{"compound": "amorphous GeSe2", "system": "reaction Ge-Se + NH3 → Ge-NH2 + H-Se of one molecule with one Ge-Se bond, at one 2.4 Å bond picked for a low transition state, with the attacked Ge bonded to 4 Se, and the leaving Se to 2 Ge at an angle of 79° to the bond", "method": "r2SCAN+rVV10", "remark": "barely checked against measurements; a learned potential made the glass; probably about 0.2 eV too low, to judge by coupled cluster on molecules; a higher saddle may lie on the way", "transition-state energy (relative to the free gas and the empty glass) [eV]": 0.27, "activation barrier (from the molecule's lowest state beside the bond) [eV]": 0.80}
{"compound": "otherwise H-covered 3C-SiC(001)-2×1", "system": "reaction H(g) + CH3* → CH2* + H2(g) (abstraction by a radical) at a surface Si atom, with an H-terminated Si neighbour, 1.52 nm² supercell", "method": "RPBE//r2SCAN+rVV10", "remark": "r2SCAN+rVV10 missed its lab check on barriers; a lower path may exist", "transition-state energy (relative to the separated reactants) [eV]": 0.26, "reverse barrier (from the adsorbed products) [eV]": 0.63}
{"compound": "Si36O75H6 model of amorphous SiO2 with a 1:6 OH-to-Si ratio", "system": "reaction Si-OH + HBr → Si-Br + H2O of one molecule with one Si-OH bond, lowest value found among bonds of this type", "method": "r2SCAN+rVV10", "remark": "barely checked against measurements; the glass is a bond-switching model; probably about 0.2 eV too low, to judge by coupled cluster on molecules", "transition-state energy (relative to the free gas and the empty glass) [eV]": 0.59}
{"compound": "Si40O40N18C10H14 model of amorphous SiOCN with 11 at.% hydrogen", "system": "reaction Si-N + HBr → Si-Br + H-N of one molecule with one Si-N bond, single representative site, d(Si–N) = 1.73 Å, attacked Si coordination: 3 O + 1 N, leaving N coordination: 3 Si, ∠Si–N–Si = 115° and 122° to the breaking bond", "method": "r2SCAN on r2SCAN+rVV10 geometries", "remark": "barely checked against measurements; the glass is a bond-switching model; probably about 0.2 eV too low, to judge by coupled cluster on molecules; the highest of 2 saddles", "transition-state energy (relative to the free gas and the empty glass) [eV]": 2.23, "activation barrier (from the molecule's lowest state beside the bond) [eV]": 2.38}
{"compound": "Si4O5N2 in non-crystalline form", "system": "reaction Si-N + HCl → Si-Cl + H-N of one molecule with one Si-N bond, one 1.75 Å Si-N bond singled out for a low TS, attacked Si center bearing 2 O and 2 N, outgoing N attached to 3 Si with its other bonds 115° and 129° from the one that breaks", "method": "rev-vdW-DF2 on r2SCAN+rVV10 geometries", "remark": "barely checked against measurements; a learned potential made the glass; probably about 0.2 eV too low, to judge by coupled cluster on molecules; the attacked bond doesn't fully break", "transition-state energy (relative to the free gas and the empty glass) [eV]": 0.12, "activation barrier (from the molecule's lowest state beside the bond) [eV]": 0.56}
{"compound": "Zn2SiO4 in non-crystalline form", "system": "reaction Si-O + NH3 → Si-NH2 + H-O of one molecule with one Si-O bond, lowest value found among bonds of this type", "method": "r2SCAN+rVV10", "remark": "barely checked against measurements; a learned potential made the glass; probably about 0.2 eV too low, to judge by coupled cluster on molecules; the search is unsure in glasses with a metal; includes a lasting rearrangement of the glass", "transition-state energy (relative to the free gas and the empty glass) [eV]": 0.23}
{"compound": "hydrogenated amorphous silicon carbonitride (SiCN:H) with 21% H (modelled as Si46N32C26H28)", "system": "reaction Si-H + HCl → Si-Cl + H2 of one molecule with one Si-H bond, at one 1.5 Å bond picked as typical, with the attacked Si bonded to H at 1.50, C at 1.78, C at 1.82 and C at 1.97 Å, and the leaving H to 1 Si", "method": "r2SCAN+rVV10", "remark": "barely checked against measurements; the glass is a bond-switching model; other bonds change too; this glass's gap and easiest reactions may be those of defects; probably about 0.2 eV too low, to judge by coupled cluster on molecules", "transition-state energy (relative to the free gas and the empty glass) [eV]": 0.88, "activation barrier (from the molecule's lowest state beside the bond) [eV]": 1.42}
{"compound": "MgSiO3 in non-crystalline form", "system": "reaction Mg-O + NH3 → Mg-NH2 + H-O of one molecule with one Mg-O bond, at one 1.91 Å bond chosen for a low-lying TS, where the attacked Mg has 5 O neighbors and the leaving O has 1 Si and 2 Mg, at 88° and 170° to the bond", "method": "rev-vdW-DF2 on r2SCAN+rVV10 geometries", "remark": "barely checked against measurements; a learned potential made the glass; other bonds change too; probably about 0.2 eV too low, to judge by coupled cluster on molecules; the search is unsure in glasses with a metal; the attacked bond doesn't fully break", "transition-state energy (relative to the free gas and the empty glass) [eV]": 0.03}
{"compound": "Al2SiO5 in non-crystalline form", "system": "reaction Al-O + H2 → Al-H + H-O of one molecule with one Al-O bond, lowest value found among bonds of this type", "method": "r2SCAN+rVV10", "remark": "barely checked against measurements; a learned potential made the glass; probably about 0.2 eV too low, to judge by coupled cluster on molecules; the search is unsure in glasses with a metal", "transition-state energy (relative to the free gas and the empty glass) [eV]": 0.65}
{"compound": "amorphous Ta3N5", "system": "reaction Ta-N + H2 → Ta-H + H-N of one molecule with one Ta-N bond, at one 2.2 Å bond picked for a low transition state and for a low product, with the attacked Ta bonded to 6 N, and the leaving N to 3 Ta at angles of 94° and 172° to the bond", "method": "PBE0-D3(BJ) on r2SCAN+rVV10 geometries", "remark": "barely checked against measurements; a learned potential made the glass; probably about 0.2 eV too low, to judge by coupled cluster on molecules; the search is unsure in glasses with a metal; the attacked bond doesn't fully break", "transition-state energy (relative to the free gas and the empty glass) [eV]": 0.55, "activation barrier (from the molecule's lowest state beside the bond) [eV]": 0.29}
{"compound": "GeS2 in non-crystalline form", "system": "reaction Ge-S + NH3 → Ge-NH2 + H-S of one molecule with one Ge-S bond, breaking one 2.15 Å bond, chosen for its low saddle-point energy, between an attacked Ge with 3 S ligands and a leaving S linking 2 Ge at an angle of 105°", "method": "r2SCAN+rVV10", "remark": "barely checked against measurements; a learned potential made the glass; probably about 0.2 eV too low, to judge by coupled cluster on molecules; the highest of 2 saddles", "transition-state energy (relative to the free gas and the empty glass) [eV]": -0.29, "activation barrier (from the molecule's lowest state beside the bond) [eV]": 1.67}
{"compound": "InGaZnO4 in non-crystalline form", "system": "reaction Zn-O + NH3 → Zn-NH2 + H-O of one molecule with one Zn-O bond, one representative bond, r = 1.97 Å, attacked atom Zn (neighbors O ×5), leaving atom O (neighbors Zn ×1, In ×3, angles to the bond 92°/115°/139°)", "method": "rev-vdW-DF2 on r2SCAN+rVV10 geometries", "remark": "barely checked against measurements; a learned potential made the glass; other bonds change too; probably about 0.2 eV too low, to judge by coupled cluster on molecules; the search is unsure in glasses with a metal; the attacked bond doesn't fully break", "transition-state energy (relative to the free gas and the empty glass) [eV]": 1.97}
{"compound": "amorphous hydrogenated silicon-rich nitride (SiN:H) with 13 atomic percent hydrogen (simulation cell Si52N56H16)", "system": "reaction Si-N + HCl → Si-Cl + H-N of one molecule with one Si-N bond, single representative site, d(Si–N) = 1.75 Å, attacked Si coordination: 1 H + 3 N, leaving N coordination: 3 Si, ∠Si–N–Si = 108° and 133° to the breaking bond", "method": "rev-vdW-DF2 on r2SCAN+rVV10 geometries", "remark": "barely checked against measurements; the glass is a bond-switching model; probably about 0.2 eV too low, to judge by coupled cluster on molecules; the highest of 2 saddles", "transition-state energy (relative to the free gas and the empty glass) [eV]": 1.75, "activation barrier (from the molecule's lowest state beside the bond) [eV]": 0.64}
{"compound": "Hf2Si2O5N2 in non-crystalline form", "system": "reaction Hf-O + H2 → Hf-H + H-O of one molecule with one Hf-O bond, lowest value found among bonds of this type", "method": "PBE0-D3(BJ) on r2SCAN+rVV10 geometries", "remark": "barely checked against measurements; a learned potential made the glass; probably about 0.2 eV too low, to judge by coupled cluster on molecules; the search is unsure in glasses with a metal; the attacked bond doesn't fully break; a higher saddle may lie on the way", "transition-state energy (relative to the free gas and the empty glass) [eV]": 0.68}
{"compound": "porous organosilicate glass (SiCOH) with two methyl groups to three Si (modelled as Si27C18O45H54)", "system": "reaction Si-O + H2S → Si-SH + H-O of one molecule with one Si-O bond, mean over 3 typical bonds", "method": "rev-vdW-DF2 on r2SCAN+rVV10 geometries", "remark": "barely checked against measurements; the glass is a bond-switching model; probably about 0.2 eV too low, to judge by coupled cluster on molecules", "transition-state energy (relative to the free gas and the empty glass) [eV]": 1.76, "activation barrier (from the molecule's lowest state beside the bond) [eV]": 2.11}
{"compound": "OSG network (SiCOH) of composition Si22C22O33H66 with as many CH3 groups as silicon atoms", "system": "reaction Si-CH3 + HBr → Si-Br + CH4 of one molecule with one Si-CH3 bond, for one 1.84 Å Si–C bond selected for low transition-state energy, attacked Si coordinated by 3 O and 1 C, leaving C by 3 H and 1 Si, at 111°, 111° and 112° to the breaking bond", "method": "r2SCAN+rVV10", "remark": "barely checked against measurements; the glass is a bond-switching model; probably about 0.2 eV too low, to judge by coupled cluster on molecules", "transition-state energy (relative to the free gas and the empty glass) [eV]": 1.00, "activation barrier (from the molecule's lowest state beside the bond) [eV]": 1.49}
{"compound": "amorphous Na2Si2O5", "system": "reaction Na-O + H2 → Na-H + H-O of one molecule with one Na-O bond, at one 2.34 Å bond picked for a low transition state and for a low product, with the attacked Na bonded to 4 O, and the leaving O to 1 Si and 3 Na at angles of 101°, 104° and 135° to the bond", "method": "rev-vdW-DF2 on r2SCAN+rVV10 geometries", "remark": "barely checked against measurements; a learned potential made the glass; other bonds change too; probably about 0.2 eV too low, to judge by coupled cluster on molecules; the search is unsure in glasses with a metal; the attacked bond doesn't fully break", "transition-state energy (relative to the free gas and the empty glass) [eV]": 1.04, "activation barrier (from the molecule's lowest state beside the bond) [eV]": 1.13}
{"compound": "amorphous LaAlO3", "system": "reaction Al-O + NH3 → Al-NH2 + H-O of one molecule with one Al-O bond, at one 1.76 Å bond picked as typical, with the attacked Al bonded to 4 O, and the leaving O to 2 Al and 1 La at angles of 120° and 134° to the bond", "method": "PBE0-D3(BJ) on r2SCAN+rVV10 geometries", "remark": "barely checked against measurements; a learned potential made the glass; other bonds change too; probably about 0.2 eV too low, to judge by coupled cluster on molecules; the search is unsure in glasses with a metal; the attacked bond doesn't fully break", "transition-state energy (relative to the free gas and the empty glass) [eV]": 1.83, "activation barrier (from the molecule's lowest state beside the bond) [eV]": 0.18}
{"compound": "otherwise hydrogen-covered InN(0001) surface", "system": "reaction AlCH3(g) + NH2* → NH(AlH(CH3))* (insertion in a surface bond) at a surface In atom, 0.75 ML H coverage, H on an adjacent In, 1.30 nm² surface cell", "method": "r2SCAN+rVV10", "remark": "not checked against measurements; the path was followed in a higher electronic state; the surface rearranged as it relaxed", "transition-state energy (relative to the separated reactants) [eV]": -2.38, "reverse barrier (from an intermediate) [eV]": 0.81}
{"compound": "amorphous SiBCN with 8% H (modelled as Si28B24N54C8H10)", "system": "reaction Si-N + HBr → Si-Br + H-N of one molecule with one Si-N bond, lowest found in a search over such bonds", "method": "r2SCAN+rVV10", "remark": "barely checked against measurements; the glass is a bond-switching model; this glass's gap and easiest reactions may be those of defects; probably about 0.2 eV too low, to judge by coupled cluster on molecules; the molecule may have easier ways to react; may be too high, as the bonds picked for it gave no value; the attacked bond doesn't fully break", "transition-state energy (relative to the free gas and the empty glass) [eV]": 6.82}
{"compound": "MgAl2O4 in non-crystalline form", "system": "reaction Mg-O + HF → Mg-F + H-O of one molecule with one Mg-O bond, lowest value found among bonds of this type", "method": "r2SCAN on r2SCAN+rVV10 geometries", "remark": "barely checked against measurements; a learned potential made the glass; probably about 0.2 eV too low, to judge by coupled cluster on molecules; the search is unsure in glasses with a metal; the molecule may have easier ways to react; the attacked bond doesn't fully break", "transition-state energy (relative to the free gas and the empty glass) [eV]": -0.31}
{"compound": "As2Se3 in non-crystalline form", "system": "reaction As-Se + NH3 → As-NH2 + H-Se of one molecule with one As-Se bond, single site chosen for a low-energy TS and product: bond length 2.43 Å, As under attack bound to 3 Se, departing Se bound to 2 As with a bond angle of 91°", "method": "r2SCAN on r2SCAN+rVV10 geometries", "remark": "barely checked against measurements; a learned potential made the glass; probably about 0.2 eV too low, to judge by coupled cluster on molecules", "transition-state energy (relative to the free gas and the empty glass) [eV]": 1.01, "activation barrier (from the molecule's lowest state beside the bond) [eV]": 1.01}
{"compound": "GeO2 in non-crystalline form", "system": "reaction Ge-O + NH3 → Ge-NH2 + H-O of one molecule with one Ge-O bond, for one 1.76 Å Ge–O bond selected for low product energy, attacked Ge coordinated by 4 O, leaving O by 2 Ge, Ge–O–Ge angle 142°", "method": "PBE0-D3(BJ) on r2SCAN+rVV10 geometries", "remark": "barely checked against measurements; a learned potential made the glass; probably about 0.2 eV too low, to judge by coupled cluster on molecules", "transition-state energy (relative to the free gas and the empty glass) [eV]": 0.02, "activation barrier (from the molecule's lowest state beside the bond) [eV]": 0.55}
{"compound": "(2×1) Si(100) with Cl on every dimer atom, one each", "system": "etch step (*O)2(*SiCl)SiCl + Cl(g) → (*O)2SiCl2 + *SiCl• (Cl• breaking the Si-Si dimer bond; O inserted in two of its back bonds), cell area 1.18 nm²", "method": "HSE06-D3(BJ)//r2SCAN+rVV10 with a ωB97M-V cluster correction", "remark": "r2SCAN+rVV10 missed its lab check on barriers; a lower path may exist; its electronic state is in doubt; semilocal DFT tends to lower or remove radicals' barriers; without the halogen atom's spin-orbit coupling", "transition-state energy (relative to the separated reactants) [eV]": 0.43}